DFT results

As measured, Si0.5Ge0.5 (alloy, amorphous) has an optical gap of 1.43 eV (film, hydrogenated a-Si,Ge:H, about 50 at.% Ge, magnetron sputtered, Tauc plot).
Task: estimate the hybrid DFT (HSE06) result for ordered Si$_{0.5}$Ge$_{0.5}$ [Imm2].
Answer: calculated band gap 1.07 eV

Task: estimate the hybrid DFT (HSE06) result for Cd$_{6}$SeS$_{5}$ [P$\bar{6}$2m].
Answer: formation energy -0.60 eV per atom

Q: What does hybrid DFT (HSE06) give for indium gallium aluminum arsenide (In$_{3}$Ga$_{2}$AlAs$_{6}$) [P$\bar{4}$m2]?
A: The calculated smallest direct gap is 0.971 eV.

Task: estimate the DFT (r2SCAN) result for Ta$_{3}$W intermetallic [Immm].
Answer: lattice constant a 3.256 Å, lattice constant b 4.626 Å, lattice constant c 9.261 Å, density 17.30 g/cm³ and mean distance to the nearest neighbour 2.778 Å

Experimentally, Ti2Rh (I4/mmm) has a = 3.06, c = 9.81 Å (MoSi2 type, alloy with 30 at.% Rh). Experimentally, Ti2Rh (phase not stated) has a density of 6.76 g/cm³.
Q: What does DFT (r2SCAN) give for Ti$_{2}$Rh intermetallic [I4/mmm]?
A: The density is 7.232 g/cm³, the mean distance to the nearest neighbour is 2.676 Å, the lattice constant a is 3.049 Å, the lattice constant c is 9.810 Å and the mean distance from the Rh site to its 12 nearest neighbours is 2.801 Å.

Task: estimate the HISS result for Ca2RhNiZn [Imm2] (at 9 GPa).
Answer: density of states within about 0.2 eV of the Fermi level 0.279 states/eV per atom

Task: estimate the PBEsol+D3 result for BaSrO4 [Cmmm] (+1% biaxial strain in the (100) plane).
Answer: energy relative to the unstrained cell 1.747 meV/atom and mean in-plane stress, positive in tension 1.802 GPa

Task: estimate the r2SCAN+SOC result for YHfAu$_{4}$ intermetallic [P4/mmm].
Answer: volume 19.4 Å³ per atom

Q: What does DFT (PBEsol) give for NbRh$_{3}$ intermetallic [Pm$\bar{3}$m]?
A: The density of states within about 0.2 eV of the Fermi level is 0.550 states/eV per atom and the mean Fermi velocity is 5.364 10⁵ m/s.

Task: estimate the SevenNet-l3i5+D3(BJ) (machine-learned potential) result for CsCuC2 [P42/mmc].
Answer: formation energy 0.32 eV per atom

Task: estimate the rMS-RPBEl result for magnesium silver gallium selenide (MgAgGaSe$_{3}$) [Cm].
Answer: calculated band gap 0.59 eV

Q: What does rev-vdW-DF2 give for Sc$_{9}$Hf$_{2}$Zr intermetallic [Immm] (uniaxial strain ε = -0.75% along [010])?
A: The calculated band gap is 0.00 eV.

Task: estimate the DFT (LDA) result for WPtGe [P4/nmm].
Answer: calculated band gap 0.00 eV

Q: What does DFT (PBEsol) give for Ag$_{2}$AuPt$_{3}$Pd$_{4}$La$_{2}$ [Pm]?
A: The volume is 18.1 Å³ per atom.

Q: What does MACE-MPA-0 (machine-learned potential) give for Pb2SrS3 [P-3m1]?
A: The lowest optical phonon at the zone centre (negative if imaginary) is 36.97 cm⁻¹.

Task: estimate the r2SCAN+rVV10 result for Hg2Ge2Bi3As [C2].
Answer: volume 30.9 Å³ per atom